Simulation summary

Q: What does r²SCAN give for a (0 1 0)-oriented surface of Ta2NiGe (space group P2_1/m, monoclinic) (3.6 Å thick layer)?
A: The surface energy is 2.4 J m-2.